Simulation summary

Task: estimate the DFT-LDA result for MgPd3O6 in #65 (remark: doubtful: the gap is so narrow that the bands may be inverted).
Answer: CBM effective mass 1.11 m0

Task: estimate the HSE06+D3(BJ) result for ZnN6 in #14 (+1.5% uniaxial strain along [010], other dimensions held).
Answer: calculated electronic band gap 5.0 eV